First-principles data

r²SCAN, for the best-conducting or the mean polarisation run on Se₂Sn₂Ta (Fmm2) finished: first plasmon energy E_p (best-conducting or mean polarisation) = 4.19 eV
G0W0 from r²SCAN, with spin-orbit coupling where it matters, at 300 K run on BaIn₂P₂ (P6₃/mmc), start: r²SCAN, carriers: holes finished: G0W0 hole density-of-states effective mass = 0.23 m_e
an independent-particle absorption spectrum (r²SCAN, shifted to HSE06's gap) run on LaMgN₄NbZn (I4̄) finished: calculated absorption onset offset E_onset − E_g = 0.60 eV, Δn(589 nm) = 0.073, n at 589 nm = 2.71
r²SCAN+rVV10 run on BiGaNaSb₃ (Pnma), temperature: 300 finished: LTC in the direction of easiest heat flow at 300 K from the phonon Boltzmann equation at the r2SCAN level = 1.42 W/(m·K), Tr(κ_L)/3 of the isotopically pure material at 300 K (BTE, r2SCAN functional) = 0.75 W/(m·K), four-phonon (4ph) share of scattering among the phonons responsible for heat transport at 300 K from the Peierls–Boltzmann equation in r2SCAN = 14.1 %, mean free path above which phonons carry half of the heat at 300 K (Boltzmann transport, r²SCAN) = 8.7 nm, a-axis lattice thermal conductivity at 300 K (r2SCAN, phonon BTE) = 0.42 W/(m·K), phonon thermal conductivity along b at 300 K from r²SCAN Boltzmann transport calculations = 1.42 W/(m·K)
r2SCAN meta-GGA run on AlCNSi (R3m) finished: total magnetic moment per atom = 0.00 μB/atom
r²SCAN+rVV10 run on Na2SnBi3 (Pmn21) finished: ρ_calc = 7.23 g/cc, energy relative to the most stable decomposition products = 75 meV atom⁻¹, atomisation energy per atom = 2.41 eV per atom, total density of states (TDOS) at E_F = 0.25 per eV per atom
isotropic Eliashberg theory in PBEsol run on BaRu2B2 (I4/mmm) finished: isotropic Eliashberg T_c = 3.6 K
r²SCAN+U run on ReO3-type iron(III) fluoride (Pm3̄m) finished: highest magnetic moment on any atom = 4.08 Bohr magnetons, volume magnetization μ_0M = 0.00 T, E(lowest non-FM order) − E(FM) = -175 meV per magnetic atom [measured: FeF3 (R-3c): saturation magnetisation = 0.004 T (300 K); FeF3 (pyrochlore, Fd-3m): ordered moment = 3.32 μB (for Fe, neutron diffraction)]
rev-vdW-DF2 run on scandium(III) telluride (P2/m) finished: formation enthalpy = -1.23 eV per atom
r2SCAN meta-GGA run on O₇Sb₂Si₂ (Fdd2) finished: G = 11 GPa, modulus of elasticity = 29 GPa
HSE06 hybrid DFT run on lanthanum manganite (Pnma) finished: calculated E_gap = 2.69 eV [measured: optical gap = 1.1 eV (orthorhombic perovskite)]
r²SCAN+rVV10 run on RbK2AgAl4O8 (P212121) finished: total magnetic moment per atom = 0.00 μB/atom